Compound	Symmetry	Case	experiment	Method	Remark	Result
AlBP2	No. 6	-0.5% uniaxial strain along [001]	-	GGA-PBE	-	hole mass (harmonic mean over directions) 0.363 m_e; energy relative to the unstrained cell 0.344 meV/atom; uniaxial stress, positive in tension -1.213 GPa
Cs2SnCl6	Fm-3m	at 1 GPa	-	GGA-PBEsol	doubtful	hole mass (harmonic mean over directions) 1.430 m_e
In2GaAlO6	R3	-	-	GGA-PBE	-	hole mass (harmonic mean over directions) 1.924 m_e
CaLa4CdSe8	No. 82	-	-	GGA-PBE	doubtful	hole mass (harmonic mean over directions) 0.421 m_e
lonsdaleite (C)	No. 194	at 4 GPa	C (diamond, Fd-3m): hole mass = 1.1 m_e (single crystal, effective mass from Hall data, natural p-type, Hall measurements)	GGA-PBEsol	-	hole mass (harmonic mean over directions) 0.453 m_e
lambda-Ta2O5	-	at 10 GPa	-	GLLB-SC	-	hole mass (harmonic mean over directions) 2.027 m_e
LiAgCl2	No. 31	-	-	GGA-PBE	-	hole mass (harmonic mean over directions) 1.941 m_e; shear modulus (Hill average) 5.87 GPa; Young's modulus (Hill average) 16.29 GPa; Poisson's ratio (Hill average) 0.388; longitudinal speed of sound in a polycrystal 3.163 km/s
Mg4SSeTe2	Pm	-	-	GGA-PBE	doubtful	hole mass (harmonic mean over directions) 0.441 m_e
CdHgZnTe3	No. 44	-1.5% biaxial strain in the (001) plane	-	GGA-PBEsol	doubtful: the gap is so narrow that the bands may be inverted	hole mass (harmonic mean over directions) 0.068 m_e
CdV2O6	No. 12	on the lattice of ZnV2O6	-	LAK	doubtful	hole mass (harmonic mean over directions) 2.503 m_e
PbHg3Se2Te2	No. 8	-	-	PW91	-	hole mass (harmonic mean over directions) 0.678 m_e
Li2CaGeO4	I-42m	-1.5% biaxial strain in the (001) plane	-	PW91	-	hole mass (harmonic mean over directions) 1.826 m_e; energy relative to the unstrained cell 2.077 meV/atom; mean in-plane stress, positive in tension -1.904 GPa
Rb3NaMg4F12	No. 229	+2.25% biaxial strain in the (111) plane, other dimensions held	-	GGA-PBE	doubtful	hole mass (harmonic mean over directions) 2.824 m_e
SnGeSe4	-	sheet	-	SCAN	-	hole mass (harmonic mean over directions) 0.354 m_e
InGaB2N4	No. 111	-	-	GGA-PBE	-	hole mass (harmonic mean over directions) 0.472 m_e; shear modulus (Hill average) 131.2 GPa; Young's modulus (Hill average) 328.7 GPa; elastic constant C11 333.1 GPa; elastic constant C12 153.4 GPa
Mg2TiSiO6	No. 146	+2.4% uniaxial strain along [11-20], other dimensions held	-	GGA-PBEsol	doubtful	hole mass (harmonic mean over directions) 2.658 m_e
InGa4YN6	Cm	-	-	GGA-PBEsol	doubtful	hole mass (harmonic mean over directions) 0.463 m_e
GeBi2SeTe3	-	sheet	-	revPBE	-	hole mass (harmonic mean over directions) 0.839 m_e
Ba2CaAs2	Cmc21	+2.4% biaxial strain in the (001) plane	-	GGA-PBEsol	-	hole mass (harmonic mean over directions) 0.535 m_e; energy relative to the unstrained cell 6.407 meV/atom; mean in-plane stress, positive in tension 1.211 GPa
Tl3AsSe2S	No. 8	-	-	r²SCAN	-	hole mass (harmonic mean over directions) 0.445 m_e
PbSiN2	No. 156	+1% biaxial strain in the (0001) plane, other dimensions held	-	PBE+D3(BJ)	-	hole mass (harmonic mean over directions) 0.463 m_e; energy relative to the unstrained cell 3.010 meV/atom; mean in-plane stress, positive in tension 3.265 GPa
W5S6Se4	No. 8	-2.4% biaxial strain in the (001) plane, other dimensions held	-	r2SCAN+D3(BJ)	-	hole mass (harmonic mean over directions) 0.722 m_e; energy relative to the unstrained cell 13.31 meV/atom; mean in-plane stress, positive in tension -4.867 GPa
GeSi2N4	No. 11	+2% biaxial strain in the (001) plane, other dimensions held	-	GFN1-xTB (tight binding)	-	hole mass (harmonic mean over directions) 2.108 m_e; energy relative to the unstrained cell 11.20 meV/atom; mean in-plane stress, positive in tension 7.278 GPa
GeTiO4	No. 113	on the lattice of GeSiO4	-	RPBE	-	hole mass (harmonic mean over directions) 1.526 m_e
Zr3GeO8	No. 47	+2% uniaxial strain along [010]	-	r²SCAN	-	hole mass (harmonic mean over directions) 2.145 m_e; energy relative to the unstrained cell 5.045 meV/atom; uniaxial stress, positive in tension 6.903 GPa
InGa3Te4	No. 156	-1.6% biaxial strain in the (0001) plane	-	LDA	doubtful: the gap is so narrow that the bands may be inverted	hole mass (harmonic mean over directions) 0.126 m_e
Zn2SnGeO6	No. 146	+2.25% biaxial strain in the (0001) plane, other dimensions held	-	GLLB-SC	doubtful	hole mass (harmonic mean over directions) 3.786 m_e
SnSi4Ge5	No. 82	+2% uniaxial strain along [100]	-	GLLB-SC	-	hole mass (harmonic mean over directions) 0.139 m_e
SnC	No. 156	-	-	GGA-PBEsol	-	hole mass (harmonic mean over directions) 0.205 m_e
HfZrGe2O8	No. 82	-3% biaxial strain in the (001) plane	-	GGA-PBE	-	hole mass (harmonic mean over directions) 1.528 m_e; mean in-plane stress, positive in tension -14.62 GPa
Ba3AlAs3	No. 64	-	-	PBE+D3(BJ)	-	hole mass (harmonic mean over directions) 0.745 m_e
rock salt LiCl	-	+4.5% biaxial strain in the (110) plane	-	GGA-PBE	doubtful	hole mass (harmonic mean over directions) 1.147 m_e